Simulation summary

crystal  symmetry  system  functional  remark  result
tetragonal PbGeSeTe  P4/mmm  -  GGA-PBEsol  -  polycrystalline shear modulus in the Voigt-Reuss-Hill approximation 32.01 GPa; isotropic Young's modulus in the Voigt–Reuss–Hill (VRH) scheme 79.14 GPa; second-order elastic constant C$_{11}$ 87.98 GPa; second-order elastic constant C$_{12}$ 52.09 GPa; second-order elastic constant C$_{13}$ 5.53 GPa; second-order elastic constant C$_{33}$ 148.1 GPa
ordered W$_{0.5}$Mo$_{0.5}$S$_{1.5}$Se$_{0.5}$  -  isolated sheet, +1.6% uniaxial strain in its plane, at right angles to a shortest lattice vector, other dimensions held  r2SCAN meta-GGA  doubtful  electron affinity (EA) 4.42 eV